DFT results

## SrCa₂CdF₈ in Pmmm
r2SCAN results
electron mass (along a): 0.62 m_e
electron mass (along b): 0.64 m_e
electron mass (along c): 0.80 m_e

## NiSc₂TiO₆ in R3
r2SCAN+U results
electron mass (in the ab plane): 5.0 m_e
electron mass (along c): 12 m_e

## C₈H₈Cl₄N₄Pt in Cmce
r2SCAN+rVV10 results
electron mass (along a): 1.4 m_e

## Rb₂Mg₂BiAs in P4mm
r2SCAN+rVV10 results
electron mass (in the ab plane): 0.13 m_e
electron mass (along c): 0.15 m_e

## C₁₂H₁₄Cl₂N₂Pd in P1̄
r2SCAN+rVV10 results
electron mass (at 6° from [01−1]): 12 m_e
electron mass (at 26° from [1−1−1]): 50 m_e

## NdUH2Br4 in P-6m2
r2SCAN+rVV10 results
electron mass (in the ab plane): 8.3 m_e

## Li₂Sr₂PuN₄ in C2/m
r2SCAN results
electron mass (along b): 0.40 m_e

## CsSnIF2 in Pm
r2SCAN+rVV10 results
electron mass (at 8° from c): 0.34 m_e
electron mass (along b): 2.3 m_e
electron mass (at 8° from the normal to the bc plane): 7.4 m_e

## MgFeSi2O6 in C2/c
r2SCAN+U results
electron mass (at 7° from the normal to the ab plane): 0.42 m_e
electron mass (along b): 0.45 m_e
electron mass (at 7° from a): 0.48 m_e

## WTeO6 in P21/c
r2SCAN results
electron mass (at 3° from the normal to the ab plane): 0.53 m_e
electron mass (along b): 0.59 m_e
electron mass (at 3° from a): 0.61 m_e

## MgMn(SeO₄)₂ in I4̄m2
r2SCAN+U results
electron mass (in the ab plane): 0.53 m_e
electron mass (along c): 0.35 m_e

## Ba2NdCu2NbO8 in P4/mmm
r2SCAN results
electron mass (in the ab plane): 0.71 m_e
electron mass (along c): 4.3 m_e